- unsupported 6-cation-layer Hf₀.₅Zr₀.₅O₂ (001) slab cleaved from the monoclinic P21/c phase, 2×1 lateral cell, Hf and Zr alternating plane by plane, bare surfaces, 2 Nd on Hf sites and 1 O vacancy per 53 Å² cell, dopants in the second cation layer in from the face with the lower vacuum level before doping: PBEsol on r2SCAN+rVV10 geometries (remark: not checked against measurements; the doped film is only metastable; includes a move of the O vacancy to the surface) ΔE_sol for host + hexagonal Nd₂O₃ → Nd-doped host + monoclinic HfO₂ 0.429 eV per Nd, vacuum-level step of the doped film minus that of the undoped film (each as the originally higher-level face minus the other) 1.27 eV